Simulation summary

DFT-r2SCAN run on ScTaOs2 (Fm-3m, no. 225) finished: density = 15.68 g/cm^3, energy relative to competing phases = -92 meV/atom, cohesive energy = 7.66 eV per atom, D(EF) = 0.09 per eV per atom
DFT-r2SCAN run on VCo (Pm-3m), no spin finished: density = 7.85 g/cm^3, cohesive energy = 4.55 eV per atom, D(EF) = 2.461 per eV per atom
r2SCAN+rVV10 run on CaSn3 (Pm-3m, no. 221) finished: density = 6.29 g/cm^3, energy relative to competing phases = 16 meV/atom, cohesive energy = 3.56 eV per atom, D(EF) = 0.24 per eV per atom; vs observed: density = 6.01 g/cm³ (273 K)
DFT-r2SCAN run on LaAu5Zn (Pnma, no. 62) finished: density = 14.35 g/cm^3, energy relative to competing phases = 5 meV/atom, cohesive energy = 3.73 eV per atom, D(EF) = 0.34 per eV per atom
rev-vdW-DF2 run on Ne63Ag (Fm-3m) finished: density = 1.54 g/cm^3, energy relative to competing phases = 44 meV/atom
DFT-r2SCAN run on Na2ZrGeO5 (P2_1/c, no. 14) finished: density = 4.05 g/cm^3, energy relative to competing phases = 5 meV/atom, cohesive energy = 5.42 eV per atom
DFT-r2SCAN run on La3In5O12 (Ia-3d, no. 230) finished: density = 6.57 g/cm^3, energy relative to competing phases = 46 meV/atom, cohesive energy = 5.41 eV per atom
DFT-r2SCAN run on Eu3NbO6 (P21/c) finished: density = 7.49 g/cm^3, energy relative to competing phases = -68 meV/atom, cohesive energy = 6.25 eV per atom
DFT-r2SCAN run on NiSb2 (Pnnm, no. 58) finished: density = 7.90 g/cm^3, energy relative to competing phases = -23 meV/atom, cohesive energy = 3.42 eV per atom, D(EF) = 0.42 per eV per atom; vs observed: density = 8.01 g/cm³ (marcasite, from X-ray cell)
r2SCAN+rVV10 run on LiMn(CO3)2 (P-1, no. 2) finished: density = 3.33 g/cm^3, energy relative to competing phases = -25 meV/atom, cohesive energy = 5.57 eV per atom
r2SCAN+rVV10 run on ordered CuIn0.5Al0.5Se2 (I-4, no. 82) finished: density = 5.34 g/cm^3, energy relative to competing phases = 4 meV/atom, cohesive energy = 3.81 eV per atom
DFT-r2SCAN run on AlSiSe3 (P-31m, no. 162) finished: density = 4.05 g/cm^3, energy relative to competing phases = 15 meV/atom, cohesive energy = 3.89 eV per atom